Calculated properties

bare bixbyite In2O3(111), etch step CH2F2(g) → CH2F (on 1 O) + F (on 2 In) (CH2F2 breaking its C-F bond), 1.78 nm² cell; RPBE//r²SCAN+rVV10 (remark: not checked against measurements); energy change on adsorption of the intact reactant (negative if bound): -0.01 eV; E_rxn (product minus isolated reactants): -1.26 eV
hydroxylated hexagonal La2O3(0001) (10.0 OH/nm²), surface O atom (bonded to 3 La, and to Zr of the adsorbate; 0.4 Å below the adsorbate-free surface's top heavy atom) beside the adsorbed product of the step O-Zr(C5H5)(NMe2)2* + H2O → O-Zr(C5H5)(NMe2)(OH)* + HNMe2 (earlier: ZrCp(NMe2)3 binds at O-H and loses NMe2 as HNMe2), adsorbed at an areal density of 0.83/nm²; r²SCAN ΔSCF on r²SCAN+rVV10 geometries (remark: its lab check passed, but had no case like this; one of several forms of this termination; the surface is metastable, as it has a lower form; the substrate's O line converged slowly; the product may have lower forms); initial-state part of BE(O 1s) − BE(substrate O 1s): -0.03 eV
rocksalt MgO, nearest-neighbor Na_{Mg}–N_{O} pair, charge +1, spin 1/2, about Cs symmetry, nucleus: Mg with 5 O at 1.92 to 2.17 Å and 1 N at 1.96 Å, 1.96 Å from the atom with the most spin; r²SCAN on HSE06 geometries (remark: this charge is never the stable one); CQ(²⁵Mg): 12.8 MHz; N↑ − N↓ in the atom's Voronoi cell: -0.004 electrons
Ru(0001)/β-Si3N4(0001) CSL heterointerface containing Fe, A = 1.58 nm² per solute, coincidence lattice of 25:3 surface meshes, azimuthal rotation 30°, Si3N4 strained by 2.6% and 2.6%; RPBE (remark: not checked against measurements; an idealized interface, with no sites tried inside the Si3N4); solute segregation energy to the lowest-energy site from a substitutional site in bulk Ru (negative if bound): -0.48 eV
wurtzite AlN in P63mc, nearest-neighbor Mg_{Al}–Ca_{Al} pair, charge state 0, S = 1, approximately Cs symmetry; DD-PBE0 on HSE06 geometries (remark: the ground state is unsure); total net spin on aluminum atoms: -0.01 electrons; total net spin on calcium atoms: 0.10 electrons; total net spin on magnesium atoms: 0.00 electrons; total net spin on nitrogen atoms: 1.91 electrons
P42/nmc tetragonal ZrO2, Sc on 12.5% of cation sites, compensating O vacancies on 3.12% of O sites, epitaxially strained to the (001) plane of the polar phase at +2% biaxial strain, in its own lowest-energy orientation, single Zr28Sc4O62 SQS; r²SCAN+rVV10 (remark: the tetragonal cell is distorted, and is tetragonal only on average); ρ: 5.533 g/cm3; effective polar-mode frequency: 350 cm^-1
reactant complex of the gas-phase reaction Hf(N(CH3)2)3Cp + cyclo[NHSiH2NHSiH2] → Hf(NHSiH2NHSiH2(cyclo[CHCHCHCHCH]))(N(CH3)2)3, singlet; second reactant: a molecular model of a silazane ring of two Si; surface modeled: silicon nitride; ωB97X-D3(BJ); N–Si distance for the extra bond between the two reactants: 1.99 Å; Mayer bond order of the extra nitrogen–silicon bond connecting the two reactant fragments: 0.60; net Hirshfeld charge on the first reactant moiety: 0.16 e
a-InZnO (In:Zn = 1:3), metal with a share of the trapped electrons at an O vacancy holding one H (charge -1; with two electrons trapped on metals); LAK on r²SCAN geometries (remark: such values missed their lab check, which had only other elements; a learned potential made the glass; most sites may ionize in a larger cell; some sites aren't minima in HSE06; some sites include a lasting rearrangement of the glass; most sites are probably less stable than at charge +1); mean absolute ¹¹⁵In NQCC (C_Q) for 21 sites occupied by In: 253 MHz; unsigned quadrupolar coupling C_Q of the ¹¹⁵In nucleus, lowest value among 21 sites where the species is In: 79 MHz; highest absolute value of C_Q(¹¹⁵In) across 21 sites occupied by indium: 441 MHz; 1σ spread in the magnitude of C_Q(¹¹⁵In) across 21 In sites: 84 MHz; unsigned ¹¹⁵In QCC (C_Q), avg. of the 3 sites with In–O CN of 3: 412 MHz; unsigned ¹¹⁵In QCC (C_Q), avg. of the 11 sites with In–O CN of 4: 224 MHz
amorphous In-Ga-Zn-O (In:Ga:Zn = 3:1:1), O atom (bonded to 3 In; 3.98 Å from the defect) at an O vacancy (charge 0; the missing O was bonded to 2 In and 2 Zn; nearest metals Zn at 1.5 Å, In at 1.9 Å, In at 2.3 Å, Zn at 2.3 Å and Zn at 3.5 Å); HSE06 on r²SCAN geometries (remark: such values missed their lab check; a learned potential made the glass; it may ionize in a larger cell); C_Q(¹⁷O): 5.87 MHz
glassy GeS2, reaction Ge-S + NH3 → Ge-NH2 + H-S of one molecule with one Ge-S bond, in the final state of the reaction at Ge in 4-fold S coordination, cleaving a typical 2.22 Å bond to S that linked 2 Ge at an angle of 100°; r²SCAN+rVV10 (remark: a learned potential made the glass; other bonds change too); distance between the attacked Ge and the leaving S: 4.01 Å; Ge–N_mol distance at the attacked Ge: 1.81 Å; separation between the incoming molecule's N and the transferred H: 3.44 Å; distance of the transferred hydrogen atom from the leaving sulfur atom: 1.35 Å
gas-phase dissociative ionization e⁻ + GeCl2(NHMe2) → GeCl2 + HNMe2⁺ + 2 e⁻; CCSD(T)//ωB97X-D3(BJ) (remark: not checked against measurements); minimum energy thermochemically required for the reaction at 0 K: 9.50 eV
Sn_Ni at the NiAl(110)/α-quartz SiO2(0001) coincidence interface with O-terminated SiO2, minimum-energy site, areal solute density 1/1.74 nm⁻², commensurate 15:8 surface cells, θ = 30°, ε(SiO2) = 2.9%, 0.8%; DFT (r2SCAN) (remark: an idealized interface, with no sites tried inside the SiO2; the partner has distorted); r_min(Sn–Ni) measured from the solute: 2.48 Å; r_min(Sn–Al) measured from the solute: 2.83 Å; r_min(Sn–O) measured from the solute: 3.19 Å; net Bader charge of the Sn solute: -0.02 e; volume of the Voronoi polyhedron around the Sn solute: 18.0 Å3
Ge monovacancy in the vicinity of the Si0.75Ge0.25(110)/SiO2 interface with Si0.75Ge0.25 epitaxially strained to Si, 8.7 Å from interface 1 on the Si0.75Ge0.25 side, at a site with 2 Ge and 2 Si nearest neighbours; HISS (remark: one site in one model; shallow levels aren't counted); lowest-energy charge state with the Fermi level at the Si0.75Ge0.25 valence band edge: 1 e; lowest-energy charge state with the Fermi level at the Si0.75Ge0.25 CBM: -1 e
the aqueous cleavage of the Al-N bond of AlCl2(H2O)-NHAl(OH)2(H2O) (a cluster model of AlN) by F⁻, 3 further explicit waters, etchant at 1 mol/L, a path on which the metal first binds the new group; LC-ωPBE-D3(BJ)/SMD//B3LYP-D4 (remark: this method missed its lab check; includes the metal's uptake of water; the metal may hold too few waters; forms with a further bridge, which can be much lower, were left out); Gibbs free energy of the reactant complex relative to the separated reactants at 25 °C: -14.4 kJ/mol; free energy of TS1 with respect to the isolated reactants at 25 °C (Al–F formation with 2 H transfers): 19.6 kJ/mol; relative Gibbs energy ΔG of the intermediate (bond uncleaved, incoming non-water group bound to the metal, 25 °C, separated reactants as zero): -36.1 kJ/mol; Gibbs energy at 25 °C of the second transition state, where the aluminum–nitrogen bond breaks, referenced to infinitely separated reactants: 23.8 kJ/mol; Gibbs free energy of the product complex relative to the separated reactants at 25 °C: -62.1 kJ/mol
amorphous In-Ga-Zn-O (In:Ga:Zn = 1:1:2), In atom (bonded to 5 O; to 6 O without the defect; 2.02 Å from the defect) at an O vacancy with one H 2.4 Å away (charge -1; as H on metal; the missing O was bonded to 1 In, 1 Ga and 2 Zn; the metals nearest to the vacant site are Zn at 1.5 Å, Zn at 1.6 Å, In at 2.0 Å, Ga at 3.0 Å and Ga at 3.6 Å); DFT (r2SCAN) (remark: such values missed their lab check, which had only other elements; a learned potential made the glass; it may ionize in a larger cell; metals trap two of the electrons, and in HSE06 such forms are almost never as stable as charge +1; includes a lasting rearrangement of the glass); ¹¹⁵In C_Q: -317 MHz; electric-field-gradient (EFG) asymmetry η: 0.70
C in Fd-3m, interstitial C, charge +1, D2 but nearly D2d symmetry, local vibrational mode: the 2nd highest of 2; DFT (r2SCAN); ¹²C→¹³C isotope shift of the harmonic frequency for the defect's C atom: -28.4 cm^-1
near-interface Ga dangling bond backed by three N, SiO2 on the polar faces of GaN, 0.7 Å into the GaN from interface 1, the Ga face, (0001), of GaN against SiO2, total charge 0, reaction: among the atoms of Ga-H + HF, a step that breaks Ga-H and F-H and forms Ga-F, Ga-H and H-H; hybrid DFT (HSE06) (remark: one path at one site in one model; an end point may not be fully relaxed; the path dips below its start; the path dips below its end; not checked against measurements); energy change of the reaction (products minus reactants): 0.16 eV
fcc-Ir bicrystal with interstitial C at the asymmetric Σ27 (1 -4 1)/(-11 -4 5) interface, 35.4° misorientation, ML-potential energy ranking 2 of 148 (1 = lowest energy), solute loading 1.06 atoms per nm²; DFT (r2SCAN); minimum C-Ir internuclear distance: 1.95 Å; net Bader charge of the C solute atom: -0.51 e; Voronoi volume of the carbon solute atom: 11.6 Å3
reaction Al(CH3)3* → Al(CH3)2* + CH3* on Al/Ni-terminated NiAl(110) precovered with 2.4 dmap per nm², 1.64 nm² cell, dmap: 1-dimethylamino-2-propoxide; harmonic transition-state theory on rev-vdW-DF2 (remark: this method missed its lab check on clean surfaces' barriers; the layer has a lower arrangement that the search missed; the saddle has no imaginary mode on a rigid slab); log10 k_fwd (s⁻¹) at 200 °C: 6.9; log10 k_fwd (s⁻¹) at 300 °C: 7.3; log10 k_fwd (s⁻¹) at 400 °C: 7.6
ordered Hf0.5Zr0.5O2 in Pc, nearest-neighbor H_{i}–Mg_{Hf} pair, total magnetic moment 1 μB for q = -2 and 0 μB for q = -3; HISS (remark: one charge is never the lowest (negative U); the pair isn't bound at some charges; one vibration describes it poorly; the host also self-traps holes; from an extrapolated curve; such barriers missed their lab check, and real ones can be far lower); Marcus barrier for hole capture in charge state -3: 0.06 eV
antipolar o-Hf0.5Zr0.5O2 (Pbca) with Sn substituted at 6.25% of the cation sites, epitaxially strained to the (111) plane of the polar phase at 0% biaxial strain, in its own lowest-energy orientation, single Hf15Zr15Sn2O64 SQS; r²SCAN+rVV10; effective coordination of Sn atoms: 6.9; mean bond length of tin atoms: 2.132 Å; effective coordination of Hf atoms: 6.9; mean bond length of hafnium atoms: 2.138 Å; effective coordination of Zr atoms: 6.8; mean bond length of zirconium atoms: 2.150 Å
gaseous NbF4(NHtBu), name: (tert-butylamido)tetrafluoroniobium; binary-encounter-Bethe (BEB) theory on Hartree-Fock orbitals with an ωB97M-V threshold (remark: not checked against measurements); electron collisional ionisation rate coefficient in a Maxwellian plasma with kT_e = 2 eV: 1.5e-16 m³/s; electron collisional ionisation rate coefficient in a Maxwellian plasma with kT_e = 3 eV: 1.5e-15 m³/s; electron collisional ionisation rate coefficient in a Maxwellian plasma with kT_e = 5 eV: 1.3e-14 m³/s; electron collisional ionisation rate coefficient in a Maxwellian plasma with kT_e = 10 eV: 9.1e-14 m³/s
surface reaction SiICH3* → CH3* + SiI* on tetragonal MoSi2(110) (Mo/Si termination); rev-vdW-DF2; length of the breaking C-Si bond in the transition state: 2.65 Å; TS imaginary mode frequency with a frozen slab (absolute value): 572 cm^-1; q_Bader(ads) at the TS: -0.36 e; zero-point vibrational energy correction to the forward reaction barrier: -0.09 eV
boundary diffusion of Ti along the Σ5 (001) TGB in face-centered cubic Al; RPBE (remark: the same calculation in r2SCAN missed its lab check; may depend on the cell's width); diffusion activation energy along [310], including any defect formation: 1.63 eV; activation energy difference relative to bulk diffusion, along the easiest direction: -0.42 eV; Qgb,min − Q_bulk + E_seg: -0.63 eV
bare (001) surface of monoclinic HfO2, surface Hf atom (bonded to 7 O; 1.2 Å below the adsorbate-free surface's top heavy atom) beside reacted F2 (split into 2 × F (on Hf)), adsorbed at an areal density of 0.95/nm²; PBEsol ΔSCF on r²SCAN+rVV10 geometries (remark: its lab check passed, but had no case like this; the surface is metastable, as it has a lower form; other products may be lower; less sure for a transition metal in a compound); EB(Hf 4f7/2) − EB(substrate Hf 4f7/2): -0.10 eV
amorphous In-Ga-Zn-O (In:Ga:Zn = 1:3:2), Ga atom (with a share of the trapped electrons; neighbours O at 1.82, 1.86 and 2.05 Å; nearest metal In at 2.57 Å; 2.34 Å from the defect) at interstitial H (charge -1; as a hydroxyl; nearest metals Ga at 2.3 Å, Zn at 2.4 Å, Zn at 2.7 Å, In at 2.8 Å and Ga at 2.8 Å); r²SCAN ΔSCF (remark: not checked against measurements; a learned potential made the glass; metals trap two of the electrons, and in HSE06 such forms are almost never as stable as charge +1; includes a lasting rearrangement of the glass; without the cell's charged background, about 0.2 eV higher per unit of positive charge); Ga 2p chemical shift in binding energy, referenced to the average of all Ga sites in the defect-free film: -0.21 eV
gaseous Mo(NCMe)2, name: bis(acetonitrile)molybdenum; ωB97X-D3(BJ); angle N-Mo-N: 134 deg
4H-SiC in P63mc, nearest-neighbor V_{C}–F_{C} pair, both on k sites of C, spin moment 0 μB in charge state +3 and 1 μB in charge state +2, metastable in charge state +3; hybrid DFT (HSE06) (remark: such energies were too low in their lab check); vertical emission energy for radiative capture of an electron by the defect in charge state +3: 1.61 eV; vertical photoionization energy for electron emission from charge state +2: 2.75 eV; vertical emission energy for recombination of a valence band hole with the defect in charge state +2: 0.39 eV; E_opt (vertical), hole photoionization to the valence band from charge +3: 1.53 eV
rhombohedral Bi3SbTe6 in R-3m, Pt_{i}, alloy with ordered site occupancies; DD-RSH-CAM (remark: this charge state isn't settled); d_min(Pt–Te), q = +1: 2.79 Å; d_min(Pt–Sb), q = 0: 2.56 Å
a-InGaO (In:Ga = 1:2), O atom (bonded to 1 In and 2 Ga; to 2 In and 2 Ga without the defect; 2.51 Å from the defect) at an O vacancy (charge +2; the missing O was bonded to 1 In and 2 Ga; nearest metals Ga at 2.4 Å, In at 2.5 Å, Ga at 2.5 Å, In at 3.1 Å and Ga at 3.6 Å); LAK on r²SCAN geometries (remark: such values missed their lab check; a learned potential made the glass; includes a lasting rearrangement of the glass); C_Q(¹⁷O): 5.00 MHz
CO adsorbed on bare WC(0001), ending in W, coverage 1.14 per nm², intact; r²SCAN+rVV10 (remark: this method missed its lab check); adsorption energy E_ads (negative = exothermic): -2.00 eV
Si3N4 in P31c, α-Si3N4-type structure; DFT (r2SCAN); lattice parameter a: 7.750 Å; c-axis lattice parameter: 5.617 Å [expt.: a = 7.74 Å (α)]